Calculated properties

Q: What does r²SCAN+rVV10 give for HgNpS2 (P-3m1)?
A: The electron band mass is 3.90 m_0.

Task: estimate the HSE06 hybrid DFT result for SrV13O18 (P1).
Answer: highest V on-site moment magnitude within atom-centered spheres 1.96 μB

Task: estimate the r2SCAN meta-GGA result for Na2Cu2TeO6 (C2/m).
Answer: bulk elastic modulus 78 GPa

Task: estimate the r2SCAN meta-GGA result for RbFeOsP2 (I-4m2).
Answer: mean Bader charge on rubidium atoms 0.78 e, mean Bader charge on iron atoms 0.55 e, mean Bader charge on osmium atoms -0.16 e and mean Bader charge on phosphorus atoms -0.59 e

Q: What does r²SCAN+SOC give for CdH3SI3 (Pm)?
A: The energy separation of the spin-split valence bands is 0.00 meV, the conduction-band spin splitting is 10 meV and the spin-splitting parameter α of the conduction band is 0.37 eV Å.

Q: What does HSE06 hybrid DFT give for α-trisodium phosphate?
A: The calculated bandgap is 6.18 eV.

Task: estimate the r²SCAN+rVV10 result for C18H16 (C2/c).
Answer: electron effective mass me* along the b direction 1.8 m_0, electron effective mass at 2° from c* 2.6 m_0 and effective mass mn* for electrons 2° away from the a axis 5.0 m_0

Q: What does r²SCAN+U give for cobalt pyrophosphate (Co2P2O7) (P21/c)?
A: The G-modulus is 55.6 GPa, the E-modulus is 144 GPa, the lateral contraction ratio ν is 0.30, the mass density is 4.09 g cm⁻³, the K is 116 GPa and the universal anisotropy index (5G_V/GR + KV/KR − 6) is 0.87.

Q: What does r²SCAN+U give for Ca2TaMoO6 (C2/m)?
A: The average Bader volume per Ca atom is 12.0 Å³, the average Bader volume per Ta atom is 8.8 Å³, the average Bader volume per Mo atom is 12.1 Å³ and the average Bader volume per O atom is 13.2 Å³.

Q: What does r2SCAN meta-GGA give for MgIr4Zn8 (I4/mmm)?
A: The minimum iridium–zinc bond distance d_min is 2.54 Å and the minimum magnesium–zinc bond distance d_min is 2.65 Å.

Task: estimate the r²SCAN shifted to the HSE06 gap result for Sr(BF4)(PF6) (P-62m).
Answer: direct absorption edge (α = 1 μm⁻¹) 11.00 eV, calculated excess of the optical onset over the energy gap 0.88 eV, direct absorption edge (α = 10 μm⁻¹) 11.57 eV, α_dir(589 nm) 0.00 per μm and limiting efficiency of a 0.5-micrometre-thick solar cell based on the direct absorption spectrum 0.0 %

Q: What does r2SCAN meta-GGA give for Nb2Fe3Co (P63/mmc)?
A: The formation enthalpy is -0.04 eV per atom.

Q: What does r2SCAN meta-GGA give for Sc3MnRu2 (P4/mmm)?
A: The bulk elastic modulus is 110 GPa.

Task: estimate the HSE06 hybrid DFT result for CsNdNb2O7 (P4/mmm) (remark: 4f levels left out).
Answer: calculated bandgap 2.91 eV
As measured, CsNdNb2O7 (phase not stated) has a band gap of 3.64 eV (powder).

Q: What does r2SCAN meta-GGA give for WCrCoIr (Pmmm)?
A: The unscreened plasma energy of the conduction electrons is 5.39 eV, the smallest eigenvalue of the unscreened plasma frequency tensor is 5.02 eV, the energy of the lowest plasmon mode is 15.44 eV, the solar energy absorption of an opaque layer is 36 %, the visible light transmission (VLT) through a 10 nm film is 9 % and the energy width ΔE of the hyperbolic window is 0.00 eV.

Q: What does r²SCAN+U give for Rb6ZnFeO5 (Cm)?
A: The magnetic moment is 0.00 μB per atom.

Q: What does HSE06 hybrid DFT give for Sb3O6TeCl (Cm)?
A: The calculated bandgap is 3.80 eV.

Task: estimate the r2SCAN meta-GGA result for FeNi2Pd6 (P-3).
Answer: EFG tensor eigenvalue Vzz for Fe 0.10 ×10²¹ V/m², EFG asymmetry parameter η at the Fe site 0.00, EFG tensor eigenvalue Vzz for Ni 1.77 ×10²¹ V/m², EFG asymmetry parameter η at the Ni site 0.00, absolute value of eQV_zz/h at the nickel nucleus 6.93 MHz and Ni NQR frequency ν_NQR (highest line) 3.46 MHz

Task: estimate the r2SCAN meta-GGA result for MgAgAl4 (C2/m).
Answer: number of 4d electrons per silver atom in filled states 9.7, Ag 4d-band center vs. EF (occupied states) -5.88 eV, number of 3p electrons per aluminum atom in filled states 2.4 and Al 3p-band center vs. EF (occupied states) -4.03 eV

Task: estimate the r2SCAN meta-GGA result for U2Co3Al9 (Cmcm).
Answer: volume per atom 15.6 A^3/atom

Q: What does r²SCAN+U give for InMoO4 (P-3m1)?
A: The mn* parallel to the (001) plane is 3.0 m_0 and the electron effective mass along c is 10 m_0.

Task: estimate the r2SCAN meta-GGA result for Ni4Sb3Se5 (R3).
Answer: minimum nickel–selenium bond distance d_min 2.44 Å and minimum nickel–antimony bond distance d_min 2.55 Å

Q: What does r2SCAN meta-GGA give for Zr5Sn3P (P63/mcm)?
A: The real part ε1 of the complex permittivity for 633 nm light is 5.6 and the absorptive part ε2 of the complex permittivity for 633 nm light is 22.

Q: What does r2SCAN meta-GGA give for Cu5Ag2 (I4/mmm)?
A: The ρλ along the worst axis is 9.17 ×10⁻¹⁶ Ω m².